DFT results

formula & symmetry & system & theory & result \\
\hline
BaAuSn & Imm2 & - & TM & mean density of states in a window of roughly ±0.4 eV centred on EF 0.410 states/eV per atom \\
Ta2RuCN2 & Pm & - & DFT (PBEsol) & mean density of states in a window of roughly ±0.4 eV centred on EF 0.478 states/eV per atom \\
MgHf2Ni9 & P4/mmm & W-on-Hf substitution, 1 in 8 & DFT (PBEsol) & mean density of states in a window of roughly ±0.4 eV centred on EF 0.779 states/eV per atom; spin polarization near the Fermi level -15.20 %; total spin magnetic moment of the cell 2.605 μB; highest spin moment of any atom 0.262 μB \\
Ru2PtCoAl4 & P4/mmm & - & DFT (PBEsol) & mean density of states in a window of roughly ±0.4 eV centred on EF 0.458 states/eV per atom \\
Sr2RuGaN & P4/mmm & - & r2SCAN+SOC & mean density of states in a window of roughly ±0.4 eV centred on EF 0.468 states/eV per atom \\
MoFeRh14 & P4/mmm & Ni substituting for Rh (site 2 of 5), 1 in 28 & DFT (PBEsol) & mean density of states in a window of roughly ±0.4 eV centred on EF 1.193 states/eV per atom; spin polarization near the Fermi level 1.62 %; total spin magnetic moment of the cell 6.622 μB; highest spin moment of any atom 2.873 μB \\
Ti3Bi & C2 & neutral vacant Bi site, 32-atom cell & HSE06 hybrid DFT & mean density of states in a window of roughly ±0.4 eV centred on EF 0.668 states/eV per atom \\
Li7Mn5O12 & P2/m & - & DFT-LDA & mean density of states in a window of roughly ±0.4 eV centred on EF 0.296 states/eV per atom; spin polarization near the Fermi level -96.02 %; highest spin moment of any atom 2.257 μB \\
Ce4TeSe3Cl4 & I4mm & - & DFT (PBEsol) & mean density of states in a window of roughly ±0.4 eV centred on EF 2.458 states/eV per atom; spin polarization near the Fermi level 87.61 %; highest spin moment of any atom 0.957 μB; ΔE_mix vs. P4/nmm CeTeCl and P4/nmm CeSeCl 19.23 meV atom⁻¹ \\
HfWSi & Pnma & Bi-on-Si substitution, 1 in 8 & r2SCAN meta-GGA & mean density of states in a window of roughly ±0.4 eV centred on EF 0.423 states/eV per atom \\
LaCu3O4 & Pm-3n & Fe-on-Cu substitution, 1 in 12 & DFT (PBEsol) & mean density of states in a window of roughly ±0.4 eV centred on EF 0.432 states/eV per atom; spin polarization near the Fermi level -4.74 %; total spin magnetic moment of the cell 1.895 μB; highest spin moment of any atom 2.167 μB \\
Zr5Pb3P & P63/mcm & neutral P vacancy, 36-atom cell & DFT (PBEsol) & mean density of states in a window of roughly ±0.4 eV centred on EF 0.592 states/eV per atom \\
Hf3IrAl3Si2 & P31m & - & HSE12s & mean density of states in a window of roughly ±0.4 eV centred on EF 0.472 states/eV per atom \\
MoPd6Al & P4/mmm & neutral vacant Al site, 32-atom cell & r2SCAN meta-GGA & mean density of states in a window of roughly ±0.4 eV centred on EF 0.560 states/eV per atom; spin polarization near the Fermi level 22.44 %; total spin magnetic moment of the cell 2.451 μB; highest spin moment of any atom 0.583 μB \\
Sr2Pd5P2 & P4/mmm & - & optPBE-vdW & mean density of states in a window of roughly ±0.4 eV centred on EF 0.380 states/eV per atom \\
Nb4MnFe3 & Im-3m & - & BLYP & mean density of states in a window of roughly ±0.4 eV centred on EF 0.909 states/eV per atom; spin polarization near the Fermi level 44.49 %; highest spin moment of any atom 1.251 μB \\